Calculated properties

The In_Ga defect (site 2 of 2) in GaAl2As3 in No. 156 (on 1 of 8 sublattice sites) was studied in DFT (PBE), where its lattice constant a equals 4.066 Å, its lattice constant c equals 20.05 Å, its mean distance from the doped site to its 4 nearest neighbours equals 2.612 Å and its change in volume per atom equals 0.863 %.

A thin (001)-oriented layer of CuAl4 (around 12 Å thick, {311} surface in the parent cubic setting, substitutional Sn on the outermost Al sites) was studied in r²SCAN+D3(BJ), where its calculated band gap equals 0.00 eV.

Within PET-OMat-S (machine-learned potential), Rb substituting for Ba in BaCaAl8 in Cmmm (1 in 4) is found to have a substitution energy of 1.69 eV.

The (100) surface of lautite (CuAsS) in Pnma (5.7 Å film) was studied in r2SCAN meta-GGA, where its calculated smallest direct gap equals 0.335 eV.

Within DFT (PBEsol), the (11-20) surface of WSiC2 in R3m (7.8 Å film) is found to have a density of states within about 0.2 eV of the Fermi level of 0.407 states/eV per atom.

Within DFT-LDA, ordered Hf0.25Zr0.75Se0.5S1.5 in No. 5 is found to have a volume of 22.6 Å³ per atom.

lithium sodium carbonate in No. 12 was studied in DFT (PBE), where its density equals 2.173 g/cm³, its mean distance to the nearest neighbour equals 1.594 Å, its lattice constant a equals 8.569 Å, its lattice constant b equals 5.485 Å, its lattice constant c equals 6.121 Å and its β of the conventional cell equals 107.1 °.

NiH in Fm-3m was studied in MACE-MPA-0 (machine-learned potential), where its formation energy equals -0.09 eV per atom. Experimentally, NiH (Fm-3m) has a formation enthalpy of -4.4 kJ/mol.

Within PBE+D3(BJ), antimony selenoiodide in No. 14 is found to have a lattice constant a of 4.109 Å, a lattice constant b of 10.39 Å and a lattice constant c of 8.629 Å.

Within DFT (PBEsol), the (100) manganese aluminum boride MAB phase surface (t_film = 10.1 Å) is found to have a work function of 4.63 eV.

Within DFT (PBEsol), the (010) ordered YGa0.5Al0.5N2 surface in No. 8 (t_film = 5.2 Å) is found to have a mean distance to the nearest neighbour of 1.953 Å, a distance between the film's outermost nuclei of 3.787 Å and a shortest distance between two atoms of 1.813 Å.

The neutral O_i defect in TaTiSi2 in No. 166 (supercell size: 28 atoms) was studied in DFT (PBEsol), where its density of states within about 0.4 eV of the Fermi level equals 0.532 states/eV per atom.